DFT results

According to DFT (LDA), Ge1 Mg1 O4 Sn2 (Pm, #6) (remark: doubtful: the cell and its end members may not have kept one structure) has an excess enthalpy over a mechanical mixture of Amm2 MgSn₃O₄ and Amm2 MgGe₃O₄ of 7.794 meV atom⁻¹.